Computed values

1. gaseous IrH(CO)4: ωB97M-V//PBE0-D3(BJ) multiplicity of the electronic ground state 1
2. silicon dangling bond back-bonded to three carbon atoms near the interface of Al2O3 with the (0001) face of 4H-SiC, depth 0.9 Å in the 4H-SiC, Al2O3 on Si-face (0001), interface 1: HSE06 (remark: one site in one model) total spin magnetic moment (q = +1) 0.00 Bohr magnetons, shortest bond length of the Si atom, to C, charge state +1 1.793 Å, intrinsic atomic orbital (IAO) partial charge of Si in charge state +1 1.22 e